Computed values

La2N4SSi2 (P21) by DFT (PBEsol) -> calculated electronic band gap 1.64 eV
Cu2GaAlO4 (P-3m1) by DFT (r2SCAN) -> net magnetic moment μ 0.00 μ_B/atom
Cs2NaGaOS2 (P21/c) by DFT (r2SCAN) -> atomic volume 28.3 Å³/atom
AgAs3Si2 (Cmc21) by HSE06+D3 -> E_form 0.00 eV atom⁻¹